Calculated properties

Q: What does HSE06 on r²SCAN geometries give for an O atom (bonded to 1 In, 1 Ga and 2 Zn at 1.86 to 2.23 Å) in amorphous InGaZnO4 (cooled at 3 K/ps) (defect-free, quenched sample 2) (remark: such values missed their lab check; a learned potential made the glass)?
A: The oxygen-17 quadrupolar coupling C_Q is 3.28 MHz.

Q: What does a collision-limit estimate on ωB97M-V//PBE0-D3(BJ) give for the gas-phase reaction [TiH4]2 → 2 TiH4 (remark: not checked against measurements; unsure, as CCSD(T) disagrees)?
A: The upper-limit estimate of log10(k∞ / s⁻¹) at T = 200 °C is -1.2, the upper-limit estimate of log10(k∞ / s⁻¹) at T = 300 °C is 1.9 and the upper-limit estimate of log10(k∞ / s⁻¹) at T = 400 °C is 4.0.

Q: What does ωB97X-D3(BJ) give for the gas-phase TS connecting the reactants MoO₂Br₂ and cyclo[OSiH₂OSiH₂] with the product MoO₂(OSiH₂OSiH₂Br)Br (singlet path; second reactant: a molecular model of a siloxane ring of two Si; surface modeled: silica)?
A: The r_Mo–Br (breaking bond) is 2.65 Å, the Mayer bond index of the breaking Mo···Br bond is 0.59, the r_Si–O (breaking bond) is 2.02 Å, the Mayer bond index of the breaking Si···O bond is 0.45, the Mo-O distance (forming bond) is 2.02 Å and the Mayer bond order of the forming Mo-O bond is 0.47.

Q: What does RPBE//rev-vdW-DF2 give for SiClI_ads → SiI_ads + Cl_ads on silicon-terminated TiSi₂(111) with the C54 structure (remark: not checked against measurements)?
A: The ΔEr (each adsorbed species calculated separately) is 0.17 eV.

Q: What does r²SCAN on HSE06 geometries give for interstitial W in wurtzite GaN in P63mc (charge +3, spin 1/2, about Cs symmetry, nucleus: N with 4 Ga at 1.94 to 2.08 Å and 1 W at 2.48 Å, 2.48 Å from the atom with the most spin) (remark: in a test radical the isotropic part was over 25% off the all-electron value)?
A: The ¹⁴N isotropic hyperfine coupling constant is -5.23 MHz and the axial part b of the ¹⁴N hyperfine interaction (A∥ = a_iso + 2b) is -1.25 MHz.

Q: What does r²SCAN+rVV10 give for tricarbonyl(trimethylenemethane)ruthenium adsorbed on a full inhibitor layer of butylphosphonic acid (bound by BuPO3H2 → PC4H10O3* + ½ H2; 5.9 per nm²) on bare Mo(110) (1.54 nm² cell) (remark: not checked against measurements)?
A: The energy change on adsorption of the intact molecule (negative if bound) is -0.37 eV.

Task: estimate the r²SCAN result for the recoil ejection of CuF from the surface of (111)-oriented copper with 1.5 × 10¹⁴ fluorine atoms/cm² added to its bare surface (kick along the outward normal to the group CuF as a whole with ligands that it shared with its neighbours, which has 9 Cu-Cu and 2 F-Cu bonds to the surface and whose Cu lies 1.40 Å below the highest atom, 0.66 nm² cell at 0 K).
Answer: mean length of its Cu-Cu bonds to the surface (before the kick) 2.55 Å, mean length of its F-Cu bonds to the surface (before the kick) 2.06 Å, Cu-F bond length within the group (before the kick) 2.08 Å, net Bader (AIM) charge on the group in the pre-recoil state -0.55 e, Bader charge on the kicked Cu atom before the kick 0.18 e and mean Bader charge on the bonded Cu neighbors before the kick 0.04 e

Task: estimate the r²SCAN with HSE06 band edges result for a Cl dopant on a S site (Cl(S)) in zinc-blende cadmium sulfide in F4̄3m (Δμi = 0 for all elements, relative to the elemental phases) (remark: not checked against measurements).
Answer: formation energy with the Fermi level at midgap -0.86 eV and ground-state defect charge for EF − EV = Eg/2 1 e

Task: estimate the r²SCAN with HSE06 band edges result for Ga on Zr's site in ZrO2 in P42/nmc (remark: the host's gap may be too narrow; the carriers probably lie mostly on the host's atoms; this method missed its lab check).
Answer: charge-state transition level (+1/-1) referenced to the VBM 1.31 eV and charge-state transition level (+1/-1) under the CBM 4.39 eV

Q: What does r²SCAN give for L12 Pt3Ag in Pm-3m (r2SCAN structure)?
A: The average Fermi velocity is 6.09 ×10⁵ m/s.

Task: estimate the HSE06-D3//r²SCAN+rVV10 result for tricarbonyl(2,3-dimethylbutadiene)ruthenium adsorbed on Si0.5Ge0.5(100)-(2×1), with one H on each dimer atom (associative (non-dissociative) adsorption at 0.82 nm⁻²) (remark: not checked against measurements; one random arrangement of the alloy).
Answer: adsorption energy (negative if bound) -0.71 eV

Task: estimate the RPBE//rev-vdW-DF2 result for Mo(CH3C(CH2)(CH3)N)((CH3)3CN) adsorbed on Mo/N-terminated β-Mo2N(001) (remark: the same calculation in rev-vdW-DF2 missed its lab check; the program warned about an electronic state).
Answer: ΔE_form (ref. Mo(s), CH₄(g), NH₃(g), H₂(g)) 7.46 eV

Q: What does rev-vdW-DF2 give for TiCl₄ adsorbed at the bare (100) facet of TaC (associative (non-dissociative) adsorption at 0.78 nm⁻²) (remark: the same calculation in r2SCAN+rVV10 missed its lab check)?
A: The adsorption energy (negative if bound) is -4.24 eV.

Q: What does ωB97M-V//ωB97X-D3(BJ) give for the gas-phase dissociation NHtBu⁺ (rearranged) → tBu + NH⁺ (parent molecule: tert-butylaminyl radical) (remark: not checked against measurements; a ground state's spin is unsure)?
A: The dissociation energy at 0 K is 11.83 eV.

Task: estimate the HISS result for interstitial Ta in monoclinic HfO2 in P21/c (net spin 1 μB at charge +2 and 0 μB at charge +1) (remark: such values missed their lab check).
Answer: lattice relaxation energy in charge state +2, starting from the relaxed structure of charge state +1 0.82 eV, mean number of phonons emitted (Huang–Rhys factor) on relaxing in charge state +2 from the charge +1 geometry 23, accepting-mode phonon energy ħΩ for charge state +2, along the +2/+1 configuration coordinate 27 meV, lattice relaxation energy in charge state +1, starting from the relaxed structure of charge state +2 0.77 eV, mean number of phonons emitted (Huang–Rhys factor) on relaxing in charge state +1 from the charge +2 geometry 22 and accepting-mode phonon energy ħΩ for charge state +1, along the +2/+1 configuration coordinate 26 meV

Task: estimate the rev-vdW-DF2 result for cyclic surface species [CH(SiI)CHCHCHCH] on the Si termination of NiSi₂(111) (remark: this method missed its lab check).
Answer: ΔE_form (ref. HI(g), SiH₄(g), CH₄(g), H₂(g)) 3.87 eV

Task: estimate the B2GP-PLYP-D3(BJ)//ωB97X-D3(BJ) result for SH⁻ formation from gaseous La(SH)₂ by electron-induced ion-pair dissociation, leaving La(SH)⁺ (remark: not checked against measurements).
Answer: thermochemical threshold at 0 K 7.34 eV

Task: estimate the CCSD(T)//PBE0-D3(BJ) result for the gas-phase reaction GeCl3(StBu) → GeCl3(SH) + Me2C=CH2 (remark: not checked against measurements).
Answer: ΔH‡ (298 K), one step 193.1 kJ/mol

Task: estimate the RPBE//r²SCAN+rVV10 result for the reaction 1/2 Br2(g) → Br(surface) on NiAl(110) slab, initially bare, with Br surface coverage of 13.0 atoms per square nanometre (A = 0.92 nm² per surface cell) (remark: r2SCAN+rVV10 missed its lab check; a rebuilt layer, which a real surface needn't reach).
Answer: ΔEr averaged over coverage from 0 to this value -1.09 eV and avg. reaction energy, initial coverage 8.7 nm⁻², final coverage as stated -1.01 eV

Task: estimate the scalar-relativistic CCSD(T) result for an isolated neutral Na–Ni atom pair (lowest electronic state found, relative to the separated-atom limit) (remark: not checked against measurements).
Answer: interatomic potential at 1.8 Å 0.513 eV, interatomic potential at 2 Å -0.650 eV and interatomic potential at 2.2 Å -1.212 eV

Q: What does transition-state theory on r²SCAN+rVV10 give for the reaction Si2Cl6 → SiCl3* + SiCl3* on TiN(100) (clean surface) (1.16 nm² supercell, gas pressure 10 Pa) (remark: this method missed its lab check on sticking probabilities; the adsorbed molecule has a nearly broken bond; the product can fall back, so it assumes a further step that takes 1 s; with estimated vibrations)?
A: The common logarithm of the net per-site reaction rate in s⁻¹ at 150 °C, competition from other reactions ignored is 1.0, the common logarithm of the net per-site reaction rate in s⁻¹ at 250 °C, competition from other reactions ignored is 0.8, the common logarithm of the net per-site reaction rate in s⁻¹ at 350 °C, competition from other reactions ignored is 0.6 and the common logarithm of the net per-site reaction rate in s⁻¹ at 450 °C, competition from other reactions ignored is 0.5.

Task: estimate the ωB97M-V//ωB97X-D3(BJ) result for the gas-phase dissociative ionization e⁻ + ZnEt(nBu) → ZnEt⁺ + nBu + 2 e⁻ (remark: not checked against measurements).
Answer: thermochemical threshold at 0 K 9.86 eV

Q: What does RPBE//rev-vdW-DF2 give for AlH(CH₃)Cl_ads → AlH(CH₃)_ads + Cl_ads on aluminum-terminated theta-phase CuAl₂(001)?
A: The activation energy from the adsorbed reactant is 0.19 eV and the ETS relative to the gas-phase reactant is -0.99 eV.

Q: What does r²SCAN give for the Σ13 (320)[001] symmetric tilt grain boundary in CsCl-type RhAl (remark: not checked against measurements)?
A: The γGB is 1.682 J/m² and the interfacial excess volume per unit area is 0.47 Å.

Q: What does RPBE//r²SCAN+rVV10 give for the etch step (*Ge)2GeBr2 + HBr(g) → (*Ge)GeBr3 + *GeH (HBr breaking the Ge-Ge back bond; once the site has reacted with 1 Br2) on Br-terminated Ge(100)-(2×1) (one Br per dimer atom) (1.28 nm² slab model) (remark: not checked against measurements; includes the strain of a crowded layer; one ligand starts as a bridge to another atom; other bonds change too)?
A: The ΔE (separated reactants → product) is 2.17 eV.

Task: estimate the rev-vdW-DF2 result for the reaction MoO2Cl2* → MoO2Cl* + Cl* on Si-terminated tetragonal MoSi2(112) precovered with 7.3 H per nm² (1.24 nm² cell) (remark: the surface itself rearranges; the layer rearranges into a higher form than its reference, and a lower one may exist).
Answer: length of the breaking Mo-Cl bond in the transition state 3.38 Å, rigid-slab imaginary frequency at the first-order saddle point, given as a positive number 12 cm⁻¹ and net charge on the adsorbate at the saddle point (Bader partitioning) -2.91 e

Task: estimate the rev-vdW-DF2//PBE0-D3(BJ) result for the gas-phase reaction AlHI2 → AlHI + I (remark: not checked against measurements).
Answer: reaction enthalpy at 298 K 317.9 kJ/mol

Task: estimate the r²SCAN result for an Ir interstitial (Irᵢ) in quartz (silica) in P3₂21 (μ_tot(q = +1) = 2 μB, μ_tot(q = 0) = 1 μB, q = +1 in a metastable atomic configuration) (remark: such values missed their lab check).
Answer: free-to-bound emission linewidth at 0 K (electron capture in charge state +1) 0.50 eV and emission linewidth at 0 K for hole capture by the 0 charge state 0.52 eV

Task: estimate the ωB97M-V/C-PCM//B3LYP-D4 result for F⁻-induced Si–C bond scission in Si(CH₃)₂(OH)–CH₃ (low-k SiCOH cluster model) in aqueous solution (3 extra explicit H2O, [etchant] = 1 M, direct route, no adduct) (remark: this method missed its lab check; the change with temperature is unreliable).
Answer: log10 of the Eyring rate constant per bond (s⁻¹) at 80 °C and 1 M etchant -13.3

Task: estimate the ωB97M-V//ωB97X-D3(BJ) result for the splitting of a free AsH₂I molecule into neutral AsHI and H fragments (remark: not checked against measurements).
Answer: BDE(0 K) 2.91 eV

Q: What does r²SCAN+rVV10 give for the 180° domain wall parallel to (112̄0) in Al₀.₇₅₀Mg₀.₁₂₅Zr₀.₁₂₅N (wurtzite, P6_3mc) ((11-20) armchair IDB, one 240-site random-alloy cell)?
A: The a-axis length of the single-domain crystal is 3.209 Å and the single-domain lattice parameter c is 5.019 Å.

Q: What does LDA give for polar orthorhombic (Pca21) HfO2 with Gd on 3.12% of the cation sites, Sc on 3.12% of the cation sites and compensating vacancies on 1.56% of the O sites (stress-free, one quasi-random Hf30GdScO63 cell, single domain, axis 1 the long one and 3 along the polarization as counted from fluorite) (remark: not checked against measurements)?
A: The piezoelectric tensor element e33 is -1.37 C m⁻², the piezoelectric tensor element e31 is -1.08 C m⁻², the piezoelectric tensor element e32 is -1.23 C m⁻², the piezoelectric tensor element e15 is -0.12 C m⁻² and the piezoelectric tensor element e24 is 0.71 C m⁻².